DFT results

According to r2SCAN+rVV10, AlCl3 adsorbed on bare bixbyite In2O3(111) (coverage 0.56 per nm², intact) has a surface deformation energy of 0.46 eV, a molecular deformation energy on adsorption of 1.00 eV, an interaction term of the adsorption energy, with adsorbate and surface in their deformed geometries of -4.81 eV, an adsorption energy contribution from nonlocal vdW correlation of -0.38 eV, a change in zero-point energy upon adsorption of 0.03 eV and a maximum harmonic frequency of the adsorbate of 749 1/cm.